First-principles data

## Ba2OSe (P4/nmm)
r²SCAN+rVV10 results
formation energy: -2.58 eV per atom

## BaSrBiSbO6 (R3)
r²SCAN+rVV10 results
formation energy: -2.29 eV per atom

## Hg3TeSe2 (Cc)
HSE06+D3 results
formation energy: -0.24 eV per atom

## ZrYN2 (R-3m)
DFT-PBEsol results
formation energy: -1.93 eV per atom